Simulation summary

SrSn₂Br₆·5H₂O in No. 15 by r2SCAN+rVV10 -> V/N 16 Å³ per atom
pyroxmangite (manganese metasilicate) in No. 2 by r2SCAN+U -> C11 169 GPa, C12 77.9 GPa, C13 54.8 GPa, C22 174 GPa, C23 67.8 GPa, C33 172 GPa